Computed values

Compound, Space group, Case, Theory, Result
zincblende AlP, F-43m, +3.6% strain applied along the [111] axis, PBEsol, total energy per atom referenced to zero strain 11.78 meV/atom; uniaxial stress (tension positive) 5.186 GPa
CrB-type NbB, -, "(010) in-plane biaxial strain of +4.5%, no out-of-plane cell relaxation", PET-OMat-S (machine-learned potential), total energy per atom referenced to zero strain 82.72 meV/atom; direction-averaged in-plane stress σip (positive for tension) 23.14 GPa
CdZn3Be2Se2Te4, C2, "uniaxially strained by +2% along [100], zero transverse strain", PET-OMat-S (machine-learned potential), total energy per atom referenced to zero strain 2.253 meV/atom; uniaxial stress (tension positive) 1.378 GPa
In2BP3, I-4m2, +1.5% strain applied along the [001] axis, SOGGA, total energy per atom referenced to zero strain 1.496 meV/atom; uniaxial stress (tension positive) 1.675 GPa
chalcopyrite InCuS2, I-42d, -1% biaxial strain parallel to (100), PBEsol, total energy per atom referenced to zero strain 0.979 meV/atom; direction-averaged in-plane stress σip (positive for tension) -0.762 GPa
LaNi2As2, I4/mmm, -0.75% biaxial strain in the (001) plane, PET-MAD-S 1.6 (machine-learned potential), total energy per atom referenced to zero strain 0.883 meV/atom; direction-averaged in-plane stress σip (positive for tension) -1.091 GPa
SnC (tin carbide), P3m1, +0.8% biaxial strain parallel to (0001), MACE-MPA-0 (machine-learned potential), total energy per atom referenced to zero strain 1.587 meV/atom; direction-averaged in-plane stress σip (positive for tension) 1.910 GPa
ordered Ga0.5Al0.5Sb, R3m, -1.2% biaxial strain parallel to (0001), WC, total energy per atom referenced to zero strain 3.426 meV/atom; direction-averaged in-plane stress σip (positive for tension) -1.478 GPa
Cu2Sb-type MnAlGe, P4/nmm, +1% biaxial strain in the (110) plane, MACE-MPA-0 (machine-learned potential), total energy per atom referenced to zero strain 2.046 meV/atom; direction-averaged in-plane stress σip (positive for tension) 2.187 GPa
Zn2Hg2Se3Te, Cm, "(001) in-plane biaxial strain of +2.4%, no out-of-plane cell relaxation", PBEsol, total energy per atom referenced to zero strain 11.03 meV/atom; direction-averaged in-plane stress σip (positive for tension) 2.602 GPa
SiGe, P3m1, "+4.5% biaxial strain in the (0001) plane, other dimensions held", r2SCAN, total energy per atom referenced to zero strain 53.21 meV/atom; direction-averaged in-plane stress σip (positive for tension) 7.999 GPa
LaSe2 (lanthanum selenide), Immm, +2.25% biaxial strain parallel to (010), optB88-vdW, total energy per atom referenced to zero strain 6.927 meV/atom; direction-averaged in-plane stress σip (positive for tension) 1.652 GPa